Computed values

Compound & Space group & Case & Functional & Remark & Result \\
\hline
ZrB$_{2}$ (zirconium diboride) & P6/mmm & AlB$_{2}$ prototype, [2$\bar{1}$$\bar{1}$0] tensile loading, all other stresses zero & r2SCAN & past the first instability in r2SCAN & transverse strain (along [0001], at 12.5% tensile strain) -3.0 %; transverse strain (along [0001], at 15% tensile strain) -3.4 %; transverse strain (along [0001], at 17.5% tensile strain) -3.8 %; transverse strain (along [0001], at 20% tensile strain) -4.2 %; transverse strain (along [0001], at 22.5% tensile strain) -4.5 %; transverse strain (along [0001], at 25% tensile strain) -4.8 % \\
proton-transfer transition state of the gas-phase ligand exchange RhCl(CO)$_{2}$ + CH$_{3}$C(O)OH → Rh(CH$_{3}$C(O)O)(CO)$_{2}$ + HCl & - & on the S = 0 spin surface & ωB97X-D3(BJ) & - & Rh-Cl distance (breaking bond) 2.84 Å; Rh-Cl Mayer bond order (breaking bond) 0.23; H-O distance (breaking bond) 1.62 Å; H-O Mayer bond order (breaking bond) 0.10; Rh-O distance (forming bond) 2.07 Å; Rh-O Mayer bond order (forming bond) 0.60 \\
HfN & Fm-3m & free-standing 1.69 nm thick (111) film, 13 atomic layers, both faces Hf-terminated & r2SCAN & magnetic here, unlike the bulk, perhaps spuriously; functionals differ widely on its moments & density of states at the Fermi level 0.323 states/(eV atom) \\
4H-silicon carbide & P6$_{3}$mc & defect pair of a chlorine-for-carbon substitution and a beryllium-for-silicon substitution, hexagonal (h) C site and quasicubic (k) Si site, spin moment 0 μB (q = +1) and 1 μB (q = 0), metastable at q = +1 & HISS & such values missed their lab check & emission width at 0 K (hole capture at charge 0) 0.50 eV \\
amorphous In-Ga-Zn oxide (In:Ga:Zn = 1:3:6) & - & Zn atom (bonded to 5 O; 3.44 Å from the defect) at interstitial H (charge -1; as H on metal; nearest metals Zn at 1.6 Å, In at 2.2 Å, Zn at 2.6 Å, Ga at 2.7 Å and Ga at 3.1 Å) & LAK on r2SCAN geometries & such values missed their lab check; a learned potential made the glass; usually not the lowest form at this charge; includes a lasting rearrangement of the glass & quadrupole coupling C_Q of ⁶⁷Zn 12.8 MHz \\
alpha-quartz germania & P3$_{1}$21 & defect pair of a germanium vacancy and a fluorine-for-oxygen substitution, charge state -1 & r2SCAN & such values missed their lab check & initial-state O 1s binding-energy shift from the perfect crystal (one atom 1.4 Å from the defect's centre) 0.81 eV; initial-state O 1s binding-energy shift from the perfect crystal (one atom 2.3 Å from the defect's centre) 0.94 eV; initial-state O 1s binding-energy shift from the perfect crystal (one atom 2.4 Å from the defect's centre) -1.84 eV; initial-state Ge 2p binding-energy shift from the perfect crystal (one atom 3.0 Å from the defect's centre) -0.29 eV; initial-state Ge 2p binding-energy shift from the perfect crystal (one atom 3.1 Å from the defect's centre, the lower in value of 2 sorts there) -1.06 eV; initial-state Ge 2p binding-energy shift from the perfect crystal (one atom 3.1 Å from the defect's centre, the higher in value of 2 sorts there) -0.23 eV \\
splitting of surface-bound SiH$_{2}$Cl$_{2}$ into adsorbed SiHCl$_{2}$ and one hydrogen adatom on the silicon-terminated (10$\bar{1}$2) face of TaSi$_{2}$ precovered with 15.7 fluorine atoms per square nanometer & - & simulation cell of 1.53 nm² in the surface plane & rev-vdW-DF2 & this method missed its lab check on clean surfaces' barriers; the layer has a lower arrangement that the search missed; the surface itself rearranges; counts from the reactant's rearranged layer; the search may have missed a lower arrangement of the layer; may include a further rebuilding of the surface; it binds differently on the clean surface & energy of the transition state less that on the clean surface, both relative to the gas 2.24 eV \\
N replacing O near the interface of an amorphous Al$_{2}$O$_{3}$ layer on amorphous InGaZn$_{4}$O$_{7}$ & - & 2.3 Å from interface 1 in a-Al$_{2}$O$_{3}$, coordinated by 4 Al & HSE06 & one site in one model; the glass itself may hold the carrier; includes a wider rearrangement of the stack; not converged with the cell's size; this method missed its lab check & transition level above valence band of amorphous InGaZn4O7 (+5/+4) 0.43 eV; transition level below conduction band of amorphous InGaZn4O7 (+5/+4) 2.04 eV; transition level above valence band of amorphous Al2O3 (+5/+4) 0.41 eV; transition level below conduction band of amorphous Al2O3 (+5/+4) 5.03 eV \\